Simulation summary

compound & case & method & remark & result \\
\hline
O-vacancy defect near the SiO$_{2}$–4H-SiC(11$\bar{2}$0) interface & 0.0 Å into the amorphous SiO2 from interface 1, total charge 0, reaction: Si-Si + H2O → Si-OH + H-Si & RPBE & one path at one site in one model; an end point may not be fully relaxed; may include a change elsewhere in the stack; not checked against measurements & forward energy barrier 1.22 eV; backward barrier 1.39 eV; reaction energy (negative = exothermic) -0.17 eV \\
Si dangling bond back-bonded to three O atoms near the interface of SiO$_{2}$ on Si$_{0.75}$Ge$_{0.25}$(001) strained to Si & 3.6 Å into the amorphous SiO2 from interface 2, total charge 0, reaction: Si-H + H2O → Si-OH + H2 & HISS & one path at one site in one model; an end point may not be fully relaxed; the path dips below its start; not checked against measurements & forward energy barrier 1.70 eV \\
model 2 of the a-SiO$_{2}$/a-InGaZnO$_{4}$ interface with a nearby oxygen vacancy & 0.4 Å into the amorphous SiO2 from interface 1, total charge +2, reaction: H in the O vacancy + H on a nearby anion → the vacancy + H2 & r2SCAN meta-GGA & one path at one site in one model; no saddle lies above both ends; not checked against measurements & forward energy barrier 1.82 eV \\
Si dangling bond (backed by two Si and one O) near the interface of SiO2 on Si(001) under 1.5% biaxial tension & 0.7 Å into the Si from interface 2, total charge 0, reaction: Si• + H2 → Si-H + H & HISS & one path at one site in one model; the released atom ends up bonded, not free; the same calculation in HSE06 missed its lab check & forward energy barrier 0.67 eV \\